Calculated properties

DFT (PBEsol) run on ordered Rb0.5K1.5S (P-4m2, tetragonal) finished: electron effective mass = 0.35 electron masses
DFT-LDA run on MgCdZn4Se2Te4 (C222, orthorhombic) finished: electron effective mass = 0.09 electron masses
DFT (PBEsol) run on Li2GeSe3 (Imm2, orthorhombic) finished: electron effective mass = 0.33 electron masses
r2SCAN+D3(BJ) run on InAl7N5P3 (Pm, monoclinic) finished: electron effective mass = 0.32 electron masses
r2SCAN meta-GGA run on cesium vanadium chloride CsVCl6 (F-43m, cubic) (remark: doubtful) finished: electron effective mass = 2.77 electron masses
r2SCAN meta-GGA run on K3ClI2 (P-3m1, trigonal) finished: electron effective mass = 0.38 electron masses
r2SCAN meta-GGA run on ordered BeSe0.4Te0.6 (I-4m2, tetragonal) finished: electron effective mass = 0.41 electron masses
mBEEF run on strontium magnesium lead sulfide Sr2MgPbS4 (P2/m, monoclinic) finished: electron effective mass = 0.42 electron masses
HSE06 hybrid DFT run on lead tin mercury sulfide Pb2Sn3HgS6 (Cm, monoclinic) finished: electron effective mass = 0.25 electron masses
r2SCAN meta-GGA run on Y2In2SeS5 (P1, triclinic) finished: electron effective mass = 0.46 electron masses
rMS-RPBEl run on trigonal K2SiH6 finished: electron effective mass = 0.49 electron masses
AM05 run on CsLaTe2O8 (P-3m1, trigonal) finished: electron effective mass = 0.76 electron masses
DFT-LDA run on GaAl2N2P (P21, monoclinic) (remark: doubtful) finished: electron effective mass = 0.41 electron masses
SCAN run on cesium strontium phosphide CsSrP (P4/nmm, tetragonal) finished: electron effective mass = 0.28 electron masses
r2SCAN+D3(BJ) run on SrPtTeO6 (P312, trigonal) finished: electron effective mass = 2.56 electron masses
r2SCAN meta-GGA run on Cu2HgSiS4 (I-42m, tetragonal) finished: electron effective mass = 0.18 electron masses